Calculated properties

crystal	symmetry	functional	directionally averaged hole effective mass (harmonic mean) [m_e]
K3BBi2	C2/c	DFT-r2SCAN	0.576